DFT results

- TaRh2Al5 (space group I4/mmm): r2SCAN ΔE_f -0.72 eV/atom
- Mn3B (space group Pnma): SCAN (remark: doubtful: it includes the strain energy of another functional's geometry) ΔE_f -0.05 eV/atom
- Mn5FeCo6 (space group Cmmm): MACE-MPA-0 (machine-learned potential) ΔE_f -0.04 eV/atom
- Ba3SSe2 (space group Immm): vdW-DF-C09 (remark: doubtful: it includes the strain energy of another functional's geometry) ΔE_f -2.33 eV/atom
- CuPbOS (space group P4/nmm): r²SCAN+rVV10 ΔE_f -0.52 eV/atom
- Al8Pb (space group I4/mmm): HSE06 ΔE_f 0.14 eV/atom
- W2VMoS8 (space group Imm2): rev-vdW-DF2 ΔE_f -1.00 eV/atom
- HfSn3TeS7 (space group Pm): MACE-MPA-0 (machine-learned potential) (remark: doubtful: it includes the strain energy of another functional's geometry) ΔE_f -0.61 eV/atom
- NpN (space group P63/mmc): PET-OMat-S (machine-learned potential) ΔE_f -0.89 eV/atom [experiment: NpN (Fm-3m): formation enthalpy = -305 kJ/mol, or -1.58 eV/atom (298.15 K, assessed value, from vaporisation data near 2000 K, vapour pressure measurements)]
- FeMnPtAu5 (space group Pmm2): PBEsol ΔE_f 0.05 eV/atom
- Fe7Sn (space group I4/mmm): PET-OMat-S (machine-learned potential) ΔE_f 0.04 eV/atom
- Fe5Ga (space group P-3m1): PBEsol ΔE_f -0.09 eV/atom
- Mg3AlB8 (space group P6/mmm): PET-MAD-S 1.6 (machine-learned potential) ΔE_f -0.20 eV/atom
- Mn2CSb (space group P6_3/mmc): OFR2 ΔE_f 0.04 eV/atom
- Ba2GeSe4 (space group P21/m): PET-OMAD-S (machine-learned potential) ΔE_f -1.35 eV/atom
- CdHgZn3Se5 (space group R3m): r²SCAN-L (remark: doubtful: it includes the strain energy of another functional's geometry) ΔE_f -0.62 eV/atom
- NbSn (space group I4/mmm): PET-OMat-S (machine-learned potential) ΔE_f -0.03 eV/atom
- FeNi2Al4 (space group I4/mmm): vdW-DF (remark: doubtful: it includes the strain energy of another functional's geometry) ΔE_f -0.44 eV/atom
- Cd2HgS2Te (space group Imm2): MACE-MPA-0 (machine-learned potential) ΔE_f -0.43 eV/atom
- Ag2SiSe3 (space group Cc): r2SCAN ΔE_f -0.34 eV/atom
- CoBiS3 (space group C2/m): PET-OMat-S (machine-learned potential) (remark: doubtful: it includes the strain energy of another functional's geometry) ΔE_f -0.25 eV/atom
- TiNb2Ga3 (space group Cmmm): HSE06 ΔE_f -0.43 eV/atom
- Zn3PbTe4 (space group P-43m): MACE-MPA-0 (machine-learned potential) ΔE_f -0.34 eV/atom
- Ag7Ni2 (space group I4/mmm), started as I4/mmm: PET-OMat-S (machine-learned potential) ΔE_f 0.12 eV/atom